HSE06 hybrid DFT predicts that a vacant Si site near the boundary between Si2N2O and a Si(001) substrate (7.8 Å into the Si from interface 1, at a site bonded to 4 Si) (remark: one site in one model) has a net spin moment (charge state +2) of 0.00 μB and a shortest distance across the vacancy, Si-Si (charge state +2) of 3.05 Å.
rev-vdW-DF2 gives the band of the antisymmetric C-H stretch of CH3 bonded to N (2 modes per cell) at the reacting site after the step SiMe3(NMe2) → SiMe3* + NMe2* on bare aluminum (111) substrate (1.1 nm² cell) (remark: such values missed their lab check in r2SCAN+rVV10; the product may have lower forms) a harmonic wavenumber (intensity-weighted mean) of 2948 cm-1.
rev-vdW-DF2//r²SCAN+rVV10 predicts that the reaction Sn* + 4 F* + 2 NMe3(g) → Sn vacancy + SnF4(NMe3)2(g) at a top Sn atom (originally bonded to 5 O and 1 F) on fluorinated rutile SnO2(110) (9.3 F/nm²) (1.29 nm² cell) (remark: not checked against measurements; sensitive to the slab's thickness) has an overall reaction energy per atom removed of 2.05 eV.
r²SCAN+rVV10 predicts that non-polar orthorhombic Hf0.5Zr0.5O2 (space group Pbcn) co-doped with 12.5 cat.% Sc and 6.25 cat.% Mo (stress-free, one quasi-random Hf13Zr13Sc4Mo2O64 cell) has a mean Bader charge of Sc of 2.14 e, a mean Bader charge of Hf of 2.73 e, a mean Bader charge of Zr of 2.70 e, a mean Bader charge of Mo of 2.88 e and a mean Bader charge of O of -1.33 e.
ωB97M-V/SMD//B3LYP-D4 gives the aqueous cleavage of the Si-O bond of Si(OSiH3)3-OSiH3 (a cluster model of SiO2) by H2F3⁻ (3 further explicit waters, etchant at 1 mol/L, associative path) (remark: this method missed its lab check) a Gibbs energy of the product complex relative to the separated reactants (25 °C) of 33.4 kJ/mol.
rev-vdW-DF2 predicts that an ordered monolayer of the aminosilane C12H29NSi (O-H* + R-SiMe2(NMe2) → O-SiMe2R* + HNMe2, R = octyl) on hydroxylated α-Al2O3(1-102) with 4.1 μ1-OH and 4.1 bridging OH per nm² (2.74 molecules per nm², 2 per cell) (remark: this kind of calculation missed its lab check) has a monolayer thickness (from the uncoated surface's top atom to the molecules', not counting H) of 8.8 Å.
r2SCAN meta-GGA gives an O atom (bonded to 2 In and 2 Zn at 1.95 to 2.22 Å) in non-crystalline In–Ga–Zn oxide with [In]:[Ga]:[Zn] = 3:1:1 (defect-free, quenched sample 7) (remark: such values missed their lab check; a learned potential made the glass; the sign means little, as η is near 1) a quadrupole coupling C_Q of ¹⁷O of -2.47 MHz and a field-gradient asymmetry η of 0.91.
HISS gives S on N's site next to a vacancy of N in wurtzite GaN [P63mc] (net spin 0 μB at charge +2 and 1 μB at charge +1) (remark: the pair isn't bound at some charges) a mass-weighted displacement ΔQ between the charge states (+2/+1) of 3.24 amu^½ Å and a largest displacement of an atom between the charge states (+2/+1) of 0.23 Å.
RPBE-D3//r²SCAN+rVV10 predicts that InMe3 adsorbed on bare GaSb(110) (coverage 0.63 per nm², reacted: split into InC2H6 (on Sb) and CH3 (on Ga), 1 In-C bond opened) (remark: the same calculation in r2SCAN+rVV10 missed its lab check) has a reactive adsorption energy from the gas (negative if exothermic) of -1.37 eV.
r²SCAN+rVV10 gives a metal-ferroelectric-metal stack of (111)-oriented Pca2_1 Hf0.5Zr0.5O2 and Pt(111) electrodes at zero bias (6 cation planes thick, ordered alloy, fcc Pt strained to fit the film, abrupt single-domain model, polarization counted from cubic fluorite, with 1/2 H added for each outermost cation at its top interface, polarized away from the top interface, at the interface that the polarization points toward) (remark: not checked against measurements) a distance from the film's outermost cations to the electrode's first plane of 2.73 Å, a buckling of the electrode's first plane of 0.35 Å, a Bader charge of the nearer half of the electrode of -1.74 e/nm², a mean Bader charge of the film's outermost O of -1.23 e and a greatest height of the film's O beyond its outermost cations of 0.81 Å.
r²SCAN+rVV10 predicts that an As atom occupying a Zn lattice site in ordered Mg0.5Zn0.5Se [No. 115] (an ordered alloy) has a unpaired electrons (charge +2) of 1, a unpaired electrons (charge +1) of 0.0, a unpaired electrons (charge 0) of 1, a unpaired electrons (charge -1) of 0.0, a local moment on the As atom (charge +2, in its PAW sphere) of 0.08 μB and a local moment on the As atom (charge 0, in its PAW sphere) of 0.33 μB.
LDA on r²SCAN+rVV10 geometries gives a free-standing α-Ga2O3(10-10) slab (corundum, R-3c) with 3 cation layers (indexed on a 5.0 × 5.0 × 13.4 Å cell, bare) (remark: not checked against measurements) an energy of the crystal that it was cut from relative to the bulk β (C2/m) phase of -6.1 meV per cation.
rev-vdW-DF2//r²SCAN+rVV10 gives the etch step (*Ge)3GeCl + HCl(g) → (*Ge)2GeCl2 + *GeH (HCl breaking the Ge-Ge back bond) on slab of Ge(111) whose top-layer atoms are each capped with one H (1.25 nm² cell) (remark: not checked against measurements) an adsorption energy before reaction (negative if bound) of -0.23 eV and a reaction energy (from the separated reactants to the product) of 0.48 eV.
r²SCAN+rVV10 predicts that the etch reaction CuCl(s) + 2 CO(g) → CuCl(CO)2(g) of solid CuCl [F-43m] has an overall reaction energy per atom removed of -0.23 eV.
RPBE//r²SCAN+rVV10 predicts that initially bare Au(100), after adsorbing 8.9 H per nm² (1.34 nm² cell) (remark: r2SCAN+rVV10 missed its lab check on level shifts) has a work function of 4.91 eV and a change in work function from the unmodified surface of 0.06 eV.
HSE06 hybrid DFT gives N replacing O, plus added F, near the interface of an amorphous SiO2 layer on amorphous InGaZnO4 (3.0 Å into the amorphous InGaZnO4 from interface 1) (remark: one site in one model; not checked against measurements) a binding energy (positive if bound) relative to a free F atom (Fermi level at the CBM of amorphous InGaZnO4) of 3.00 eV.